First-principles data

1. calcium-doped ZrO2 in the polar Pca2_1 phase, Ca on 3.12% of cation sites with compensating V_O on 1.56% of O sites, (001) film at -3% biaxial strain, one quasi-random Zr31CaO63 cell: r²SCAN+rVV10 mean Bader charge on Ca atoms 1.57 e, mean Bader charge on Zr atoms 2.68 e, mean Bader charge on O atoms -1.34 e